First-principles data

Q: What does r2SCAN give for an H atom (neighbours Ga at 1.67 Å (which has 4 O), In at 2.22 Å (4 O); nearest O at 2.52 and 2.56 Å) at an O vacancy holding two H (charge +2; as one H on metal and a hydroxyl; the missing O was bonded to 2 In and 2 Ga; nearest metals Ga at 2.0 Å, In at 2.3 Å, Ga at 2.3 Å, In at 3.0 Å and In at 3.3 Å) in amorphous In-Ga-O with In:Ga = 1:1 (remark: such values missed their lab check, which had only other elements; a learned potential made the glass)?
A: The electric quadrupole coupling constant C_Q of the ²H nucleus is 0.061 MHz and the η (EFG) is 0.09.

Task: estimate the HSE06 on r2SCAN geometries result for an In atom (bonded to 6 O; to 7 O without the defect; 3.91 Å from the defect) at an O vacancy (charge +2; the missing O was bonded to 2 In and 1 Ga; nearest metals In at 2.0 Å, In at 2.1 Å, Ga at 2.4 Å, In at 2.9 Å and Ga at 3.4 Å) in amorphous In-Ga oxide (In:Ga = 2:1) (remark: such values missed their lab check, which had only other elements; a learned potential made the glass; includes a lasting rearrangement of the glass).
Answer: C_Q(¹¹⁵In) 93 MHz

Q: What does r2SCAN give for a Zn atom (bonded to 4 O; 2.07 Å from the defect) at an O vacancy (charge +2; the missing O was bonded to 1 Ga and 2 Zn; nearest metals Zn at 2.1 Å, Ga at 2.1 Å, Zn at 2.9 Å, In at 2.9 Å and Ga at 3.1 Å) in a-InGaZnO4 model prepared by cooling at 3 K/ps (remark: not checked against measurements; a learned potential made the glass; includes a lasting rearrangement of the glass; without the cell's charged background, about 0.2 eV higher per unit of positive charge; with the core hole its sign may differ)?
A: The initial-state contribution to the Zn 1s binding energy shift from the average over Zn atoms in the defect-free film is 0.24 eV and the Zn 1s BE shift (initial state only, same atom, defective minus pristine) is -0.03 eV.

Task: estimate the HSE06 result for an N atom (bonded to 2 Al at 1.90 to 1.96 Å and 2 Ga at 1.92 to 1.95 Å; 2.3 Å from the defect's centre; 5.9 Å into the Al0.25Ga0.75N from the interface at the N face (000-1) of Al0.25Ga0.75N) at interstitial H (charge -1; 4.6 Å into the Al0.25Ga0.75N from the interface at the N face (000-1) of Al0.25Ga0.75N) in a stack of Si3N4/Al0.25Ga0.75N (polar faces) (remark: one small model of the interface).
Answer: IAO atomic charge of nitrogen in the electronic ground state -0.95 e

Q: What does r2SCAN+rVV10 give for the etch step (*N)(*O)2SiF + HCl(g) → (*N)(*O)SiClF + *OH (HCl breaking the Si-O back bond) on a-Si2N2O with coverages of 1.7 nm⁻² for NH2, 3.4 nm⁻² for OH and 3.4 nm⁻² for NH (at the Si initially bonded to F (1.59 Å), O (1.62 Å), O (1.62 Å) and N (1.70 Å), breaking its 1.62 Å bond, 1.18 nm² cell) (remark: its edge-sharing tetrahedra may be unusually reactive; one patch of a glass that a learned potential made; one site of one small amorphous model; the surface is metastable, as it has a lower form)?
A: The zero-point term in the energy of reaction, referenced to the separated reactants is 0.12 eV.

Q: What does HSE06 on r2SCAN geometries give for a Ga atom (bonded to 4 O; 3.75 Å from the defect) at an O vacancy with one H 3.2 Å away (charge -1; as H on metal; the missing O was bonded to 3 Ga; the metals nearest to the vacant site are Ga at 1.6 Å, In at 1.8 Å, Ga at 2.1 Å, Ga at 3.1 Å and Ga at 3.4 Å) in amorphous In-Ga-O with In:Ga = 1:5 (remark: such values missed their lab check; a learned potential made the glass; metals trap two of the electrons, and in HSE06 such forms are almost never as stable as charge +1; the sign means little, as η is near 1)?
A: The ⁷¹Ga quadrupole coupling C_Q (eQV_zz/h) is 18.3 MHz.

Task: estimate the LC-ωPBE-D3(BJ)/SMD//B3LYP-D4 result for the gallium silicate model compound SiF3-OGa(OH)2(H2O) undergoing H3PO4-facilitated Si–O hydrolysis in water (3 additional explicit H₂O, etchant at 1 mol L⁻¹, associative reaction path) (remark: this method missed its lab check; includes the metal's uptake of water; the metal may hold too few waters; forms with a further bridge, which can be much lower, were left out).
Answer: free energy of the pre-reaction complex with respect to the isolated reactants at 25 °C -21.0 kJ mol⁻¹, Gibbs energy of activation Δ‡G for TS1 measured from the isolated reactants (formation of the Si-O bond, 25 °C) 8.2 kJ mol⁻¹, Gibbs free energy at 25 °C of adduct intermediate Int1 referenced to the infinitely separated reactants 3.1 kJ mol⁻¹, free energy of the second transition state (2 hydrogen transfers) with respect to the isolated reactants at 25 °C 4.0 kJ mol⁻¹, Gibbs free energy of the second intermediate (adduct) relative to the separated reactants at 25 °C -11.8 kJ mol⁻¹ and ΔG(separated reactants → product complex) at 25 °C -20.7 kJ mol⁻¹

Q: What does LAK on r2SCAN geometries give for a Ga atom (neighbours O at 1.84, 1.84, 1.85 and 1.85 Å; nearest metal Zn at 2.89 Å; 4.41 Å from the defect) at an O vacancy holding one H (charge 0; as H on metal; the missing O was bonded to 1 Ga and 3 Zn; nearest metals Zn at 1.7 Å, Zn at 2.0 Å, Ga at 2.2 Å, Zn at 2.7 Å and Zn at 3.0 Å) in amorphous Ga-Zn-O with Ga:Zn = 1:1 (remark: not checked against measurements; a learned potential made the glass; it may ionize in a larger cell; the isotropic part lacks core polarization; this form is never the stable one in HSE06)?
A: The isotropic component of the ⁶⁹Ga hyperfine coupling tensor is 62.4 MHz, the smallest-magnitude principal value of the ⁶⁹Ga hyperfine tensor is 60.1 MHz, the ⁶⁹Ga hyperfine principal value (intermediate in magnitude) is 60.7 MHz and the ⁶⁹Ga hyperfine coupling Azz (largest-magnitude principal value) is 66.3 MHz.

Q: What does rev-vdW-DF2 on r2SCAN+rVV10 geometries give for the reaction Zn-O + NH3 → Zn-NH2 + H-O of one molecule with one Zn-O bond in ZnSnO3 (amorphous) (reaction at one typical 2.09 Å bond, where the attacked Zn has 4 O ligands and the departing O binds 2 Sn and 1 Zn at 95° and 140° to that bond) (remark: the same calculation in r2SCAN+rVV10 missed its lab check on reaction energies; a learned potential made the glass; other bonds change too; the search is unsure in glasses with a metal)?
A: The reaction energy ΔE referenced to the isolated molecule and the bare glass, negative if favorable is 0.87 eV.

Q: What does r2SCAN ΔSCF give for Co_Ge in rutile germanium dioxide (charge -1, atom: O with 2 Ge at 1.85 to 1.86 Å and 1 Co at 1.89 Å, 1.9 Å from the defect) (remark: such values missed their lab check)?
A: The change in oxygen 1s binding energy from its perfect-crystal value is -0.82 eV, the initial-state component of the oxygen 1s XPS chemical shift, referenced to the defect-free host is -0.67 eV and the final-state relaxation contribution to the O 1s BE shift from the perfect-lattice value is -0.15 eV.

Task: estimate the RPBE//rev-vdW-DF2 result for the reaction SiHCl3* → SiHCl2* + Cl* on Ru/Si-terminated CsCl-type RuSi(110) precovered with 2.1 tmm per nm² (0.97 nm² cell, tmm: trimethylenemethane) (remark: it may split as it lands; the reactant is unbound in this method, so this means little).
Answer: Ea from the adsorbed reactant 1.09 eV

Q: What does LAK with a full core hole on r2SCAN geometries give for an O atom (neighbours Ga at 1.83 Å (which has 4 O), Ga at 1.83 Å (4 O), Ga at 1.98 Å (5 O)) in amorphous Ga-Zn-O with Ga:Zn = 5:1 (defect-free, melt-quenched sample 7, broadened by 1 eV, energy scale aligned to the experimental peak of ZnO) (remark: such values missed their lab check; a learned potential made the glass)?
A: The oxygen K-edge photoabsorption onset (defined by σ reaching 0.25 Mb) is 532.88 eV, the normalized first moment of the O K-edge XAS spectrum over 528–548 eV is 539.05 eV, the X-ray absorption peak energy Ep (O K edge, 1st of 4 peaks) is 534.5 eV, the energy of the 2nd of 4 peaks in the O K-edge XANES is 536.8 eV, the energy of the 3rd of 4 peaks in the O K-edge XAS spectrum is 540.8 eV and the location of the 4th of 4 maxima in the O K-edge absorption cross-section is 545.2 eV.

Task: estimate the r2SCAN result for a Zn atom (neighbours O at 1.93, 1.93 and 1.99 Å; H at 1.70 Å; nearest metal Ga at 2.95 Å; 1.7 Å from the defect) at interstitial H (charge -1; as H on metal; nearest metals Zn at 1.7 Å, Ga at 1.7 Å, Ga at 2.7 Å, Zn at 2.8 Å and Zn at 3.1 Å) in amorphous Ga-Zn-O with Ga:Zn = 1:2 (remark: not checked against measurements; a learned potential made the glass; usually not the lowest form at this charge; without the cell's charged background, about 0.2 eV higher per unit of positive charge; with the core hole its sign may differ).
Answer: initial-state contribution to the Zn 1s binding energy shift from the average over Zn atoms in the defect-free film 0.39 eV and Zn 1s BE shift (initial state only, same atom, defective minus pristine) -0.35 eV

Q: What does RPBE+D4 give for diffusion of the interstitial O in bulk Pnma NiSi (remark: the same calculation in r2SCAN missed its lab check; some host atoms leave their sites in the lowest form)?
A: The migration energy is 0.38 eV.

Task: estimate the r2SCAN+rVV10//rev-vdW-DF2 result for SiH4 adsorbed on Si-terminated TaSi2(10-12) precovered with 9.2 Cl per nm² (1.53 nm² cell) (remark: the same calculation in rev-vdW-DF2 missed its lab check on clean surfaces; the surface itself rearranges; an adsorbed state may be short-lived; the layer has a lower arrangement that the search missed; may include a further rebuilding of the surface; the layer is metastable).
Answer: Ead (negative = bound) -0.19 eV

Q: What does LAK ΔSCF on r2SCAN geometries give for an O atom (neighbours Ga at 1.84 Å (which has 4 O), Ga at 1.89 Å (4 O), In at 2.35 Å (6 O), In at 2.54 Å (3 O); 3.66 Å from the defect) at an O vacancy holding one H (charge -1; as H on metal; the missing O was bonded to 1 In and 3 Ga; nearest metals Ga at 1.7 Å, Ga at 1.9 Å, Ga at 2.2 Å, In at 2.5 Å and Ga at 3.4 Å) in amorphous In-Ga-O with In:Ga = 1:2 (remark: not checked against measurements; a learned potential made the glass; it may ionize in a larger cell; metals trap two of the electrons, and in HSE06 such forms are almost never as stable as charge +1; without the cell's charged background, about 0.2 eV higher per unit of positive charge)?
A: The O 1s chemical shift in binding energy, referenced to the average of all O sites in the defect-free film is -0.19 eV.